First-principles data

gaseous GeOI2⁻, doublet, anion of: diiodooxogermanium; ωB97X-D3(BJ); Ge-O distance: 1.664 Å; Ge-I distance (center to ligand): 2.644 Å; I-Ge-I angle: 103 degrees; I-Ge-O angle: 114 degrees
displacement of 2 H₂O from [Ru(H₂O)₆]²⁺(aq) by C₂O₄²⁻(aq) to form [Ru(C₂O₄)(H₂O)₄](aq), ligand, in any protonation state: oxalate; r²SCAN-D4/SMD//B3LYP-D4 with no outer waters (remark: the same calculation in ωB97M-V/SMD missed its lab check; the method's mean absolute error on like measurements is 8.8 log units); log10 of the binding constant at 25 °C: 17.7
InGaZnO₄ (amorphous, low density, 4.75 g/cm³), Zn atom (bonded to 4 O; 2.91 Å from the defect) at interstitial H (charge -1; as a hydroxyl; nearest metals Zn at 2.4 Å, In at 2.7 Å, In at 2.8 Å, Zn at 2.9 Å and In at 2.9 Å); HSE06 on r²SCAN geometries (remark: such values missed their lab check; a learned potential made the glass; metals trap two of the electrons, and in HSE06 such forms are almost never as stable as charge +1; includes a lasting rearrangement of the glass; the sign means little, as η is near 1); quadrupole coupling C_Q of ⁶⁷Zn: 32.2 MHz
monoclinic hafnia, carbon–silicon complex (CO–SiHf), charge state +3, total spin 1/2, O site with CN = 3 (avg. O–Hf 2.08 Å), point group ≈ C1; r²SCAN on HSE06 geometries; net spin on all the C atoms: 0.56 electrons; net spin on all the Hf atoms: 0.11 electrons; net spin on all the O atoms: 0.30 electrons; net spin on all the Si atoms: 0.02 electrons
pseudomorphic Ni on the bare W-face of WC(0001); r²SCAN+rVV10; biaxial misfit strain (positive if stretched) (against its own fcc (111)): 18.6 %
silicon at the Σ5 (001) twist grain boundary in face-centered cubic copper, solute concentration at the boundary of 1 atom/0.64 nm²; RPBE (remark: the same calculation in r2SCAN missed its lab check); segregation energy from a substitutional site in bulk Cu (negative if bound) (most stable site): -0.14 eV
HfZrO₄ (HZO) (space group P-1), hydrogen-for-oxygen substitution (HO), ordered alloy, host site 2i (neighbors: 1 × Hf, 2 × Zr, 1 × O, ⟨d⟩ = 2.20 Å); DFT (r2SCAN) (remark: this charge state isn't settled); Bader charge of the H atom (defect charge -2): -0.65 e
zinc-blende GaAs (space group F-43m), interstitial P, charge +1, no free-carrier scattering; r²SCAN + T-matrix and Boltzmann transport (remark: this method missed its lab check on dopants that give free carriers; the defect's scattering is probably a little low); lattice thermal conductivity at 300 K (1e17 defects/cm³): 42.4 W/(m K); lattice thermal conductivity at 300 K (1e18 defects/cm³): 41.1 W/(m K); lattice thermal conductivity at 300 K (1e19 defects/cm³): 33.4 W/(m K); lattice thermal conductivity at 300 K (1e20 defects/cm³): 17.2 W/(m K); lattice thermal conductivity at 300 K (1e21 defects/cm³): 5.92 W/(m K)
amorphous In-Ga-Zn oxide (In:Ga:Zn = 2:2:1), O atom (bonded to 2 In, 1 Ga and 1 Zn; 2.66 Å from the defect) at interstitial H (charge -1; as H on metal; nearest metals In at 1.7 Å, Ga at 2.5 Å, Ga at 2.6 Å, Ga at 3.3 Å and Ga at 3.3 Å); DFT (r2SCAN) (remark: such values missed their lab check; a learned potential made the glass; the structure isn't a minimum in HSE06; usually not the lowest form at this charge); quadrupole coupling C_Q of ¹⁷O: -2.34 MHz; field-gradient asymmetry η: 0.60
a-InZnO (In:Zn = 1:5), Zn atom (with a share of the trapped electrons; neighbours O at 1.89, 1.92 and 2.05 Å; nearest metal Zn at 2.77 Å; 2.34 Å from the defect) at interstitial H (charge -1; as a hydroxyl; nearest metals Zn at 2.3 Å, Zn at 2.3 Å, In at 2.5 Å, Zn at 2.6 Å and Zn at 2.6 Å); LAK ΔSCF on r²SCAN geometries (remark: not checked against measurements; a learned potential made the glass; it may ionize in a larger cell; metals trap two of the electrons, and in HSE06 such forms are almost never as stable as charge +1; includes a lasting rearrangement of the glass; without the cell's charged background, about 0.2 eV higher per unit of positive charge); core-level Zn 2p binding-energy shift (relative to its element's mean in the defect-free film): -0.59 eV
bond scission in SiClF* yielding SiF* + Cl* on hexagonal MoSi₂(10-11) terminated by Si atoms; harmonic transition-state theory on rev-vdW-DF2 (remark: this method missed its lab check on barriers; the surface itself rearranges); log10 of the forward rate constant in s⁻¹ (200 °C): 7.8; log10 of the forward rate constant in s⁻¹ (300 °C): 8.6; log10 of the forward rate constant in s⁻¹ (400 °C): 9.2; log10 of the backward rate constant in s⁻¹ (300 °C, per site at unit coverages): 5.9
second transition state in the aqueous oxidation of the Ge-H bond of Ge(GeH3)2F-H (a cluster model of germanium) by H2O2, 3 further explicit waters, etchant at 1 mol/L, multistep oxidation; at this point: H-O forms, Ge-H breaks and O-O breaks; ωB97M-V/SMD//B3LYP-D4 (remark: probably too high, as this functional overestimates saddles with a long O-O bond); Ge-H Wiberg bond order (bond to the leaving group): 0.68; intrinsic atomic orbital charge on the central Ge: 0.70 e; intrinsic atomic orbital charge on the leaving H: -0.03 e
3C-silicon carbide, hydrogen-for-carbon substitution (HC); DFT (r2SCAN); unpaired electrons (charge +3): 0.0; unpaired electrons (charge +1): 0.0; unpaired electrons (charge 0): 1; local moment on the H atom (charge 0, in its PAW sphere): -0.01 μB
gas-phase dissociation Y(OMe)3 → Y(OMe)2 + OCH3; PBE0-D3(BJ)//ωB97X-D3(BJ) (remark: not checked against measurements); bond dissociation energy at 0 K: 4.48 eV
the gas-phase dissociation tBuNH2 → NHtBu + H, parent molecule: tert-butylamine; CCSD(T)//ωB97X-D3(BJ) (remark: not checked against measurements); bond dissociation energy at 0 K: 4.27 eV
AlN (aluminum nitride) (space group P6₃mc), knocked-on nitrogen atom, hexagonal wurtzite lattice, struck atom bound to 4 aluminum atoms, cell of 192 atoms at 0 K, a single 39.1 eV recoil in the [-0.37 1 -0.63 0.32] direction, 20° from heading straight for a bonded atom, initial line of flight missing the aluminum atom 1.8 Å ahead by 0.7 Å; r²SCAN molecular dynamics; kinetic energy of the struck atom (at 2.42 fs): 33.27 eV; kinetic energy of the struck atom (at 3.41 fs): 25.68 eV; kinetic energy of the struck atom (at 5.59 fs): 11.43 eV; kinetic energy of the struck atom (at 7.84 fs): 13.98 eV; kinetic energy of the struck atom (at 11.87 fs): 11.30 eV; kinetic energy of the struck atom (at 17.14 fs): 10.52 eV